Computed values

hydroxylated α-Al₂O₃(0001) surface with 15.3 bridging OH groups per nm², Al atom (in AlClHO; bonded to O and Cl, and to 3 O of the surface) of the adsorbed product of the step O-AlCl2* + H2O → O-AlCl(OH)* + HCl (earlier: AlCl3 monomer binds at O-H and loses Cl as HCl), coverage = 0.73/nm2 / HSE06 ΔSCF on r2SCAN+rVV10 geometries (remark: its lab check passed, but had no case like this; its calibration, in a metal, may not carry over; the product may have lower forms) / aluminum 2p3/2 ionisation energy referred to the adsorbate-free surface's vacuum level after calibration against a single measured line 78.16 eV
bare (111)-oriented aluminum surface, surface Al atom (bonded to 9 Al, and to Cl and Mo of the adsorbate; 0.1 Å above the adsorbate-free surface's top heavy atom) beside the adsorbed product of the step MoOCl4 → MoOCl3* + Cl*, coverage = 0.91/nm2 / PBEsol ΔSCF on r2SCAN+rVV10 geometries (remark: its lab check passed, but had no case like this; the product may have lower forms) / Al 2p3/2 binding energy (referenced to the Fermi level, calibrated to one measured line) 72.86 eV / Al 2p3/2 CLS relative to the substrate component 0.21 eV
bare RuAl(110) surface, surface Al atom (bonded to 6 Ru and 3 Al, and to S of the adsorbate; level with the adsorbate-free surface's top heavy atom) beside intact adsorbed COS, coverage = 1.00/nm2 / RPBE ΔSCF on r2SCAN+rVV10 geometries (remark: its lab check passed, but had no case like this; its calibration, in a metal, may not carry over; at best metastable, as a reacted form is lower) / Al 2p3/2 binding energy (referenced to the Fermi level, calibrated to one measured line) 72.21 eV
bare NiAl(110) surface, surface Al atom (bonded to 6 Ni and 3 Al, and to Cl of the adsorbate; 0.1 Å above the adsorbate-free surface's top heavy atom; one of 4 alike) beside intact adsorbed SnCl4, coverage = 1.08/nm2 / r2SCAN ΔSCF on r2SCAN+rVV10 geometries (remark: its lab check passed, but had no case like this; partly dissociated, with a bond stretched by over 18%; its calibration, in a metal, may not carry over; at best metastable, as a reacted form is lower) / Al 2p3/2 binding energy (referenced to the Fermi level, calibrated to one measured line) 72.75 eV
amorphous SiO₂ with 4.1 OH groups/nm², Al atom (bonded to H and 2 C, and to O of the surface) of intact adsorbed AlHMe2, coverage = 0.69/nm2 / PBEsol ΔSCF on r2SCAN+rVV10 geometries (remark: its lab check passed, but had no case like this; one small patch, and a learned potential made the glass; the surface is metastable, as it has a lower form; its calibration, in a metal, may not carry over; at best metastable, as a reacted form is lower) / aluminum 2p3/2 ionisation energy referred to the adsorbate-free surface's vacuum level after calibration against a single measured line 78.09 eV
bare AlN(101̄0) surface, surface Al atom (bonded to 3 N, and to O of the adsorbate; 0.1 Å above the adsorbate-free surface's top heavy atom) beside reacted iPrOH (split into C3H7O (on Al) and H (on N)), coverage = 1.08/nm2 / HSE06 ΔSCF on r2SCAN+rVV10 geometries (remark: its lab check passed, but had no case like this; its calibration, in a metal, may not carry over; other products may be lower) / aluminum 2p3/2 ionisation energy referred to the adsorbate-free surface's vacuum level after calibration against a single measured line 77.78 eV
bare (0001)-oriented ruthenium surface, Al atom (in C2H6Al; bonded to 2 C, and to 3 Ru of the surface) of the adsorbed product of the step AlMe3 → AlMe2* + Me*, coverage = 0.99/nm2 / RPBE ΔSCF on r2SCAN+rVV10 geometries (remark: its lab check passed, but had no case like this; its calibration, in a metal, may not carry over; the product may have lower forms) / Al 2p3/2 binding energy (referenced to the Fermi level, calibrated to one measured line) 72.53 eV